Computed values

| Compound | Symmetry | Functional | Remark | Hole mass (harmonic mean over directions) [m_e] |
|---|---|---|---|---|
| Mg2Zn4SSe2Te3 | Pm | r²SCAN | doubtful | 0.338 |
| ordered Cs1.5Rb0.5CuP | Pm | r2SCAN+SOC | - | 1.027 |
| Cs2SiCl5Br | I4mm | rMGGAC | doubtful | 1.809 |
| Cu2MgSiO4 | C2/m | r²SCAN | doubtful: two programs disagree under PBEsol | 3.367 |